DFT results

Q: What does r²SCAN give for Pca2₁ HfO2 with 6.25% Er on cation sites, compensated by vacancies on 1.56% of O sites (coherent with the (111) plane of the polar phase at 0% biaxial strain, in its own most stable orientation, one SQS supercell (Hf30Er2O63)) (remark: not checked against measurements)?
A: The shortest edge of the pseudocubic cell is 5.046 Å, the middle edge of the pseudocubic cell is 5.093 Å and the longest edge of the pseudocubic cell is 5.255 Å.